- GdZr6WO16 (space group I-4m2): HSE06 calculated electronic band gap 2.18 eV
- MnNi (space group P2_1/m): r2SCAN calculated electronic band gap 0.00 eV; vs experiment: MnNi (L1_0, P4/mmm): band gap 0 eV (a metal, no gap)